formula; space group; case; method; substitution energy [eV]
SrMgAu₂Ge₂; C2/m, no. 12; Li replacing Au, 1 in 8; PET-MAD-S 1.6 (machine-learned potential); 0.09
Y₅Ir₂Ga; Fmmm, no. 69; Hg replacing Ga, 1 in 4; r²SCAN; -0.08